We ran DFT-HSE06 on a Mg_Hf-Ca_Hf pair in monoclinic hafnium oxide (remark: Ca_Hf–Mg_Hf(-4) may not be converged; shallow levels aren't counted) and found that its q_min (most negative stable charge) is -4 e. When a (101)-oriented surface of tetragonal ordered ZnSn0.5Si0.5As2 in No. 82 (top layer As, then Zn, from the bulk band edges) is calculated with DFT-HSE06, the electron affinity (EA) is 3.67 eV. When a (010)-oriented surface of triclinic BaCa2Ge3O9 in No. 2 (top layer O, then O, Ba, Ge and O) is calculated with DFT-r2SCAN, the surface energy per unit area is 0.73 J/m². We ran DFT-r2SCAN on a (111)-oriented surface of B1 yttrium monosulfide (top layer half a layer of S, then Y) and found that its work function Φ is 4.38 eV.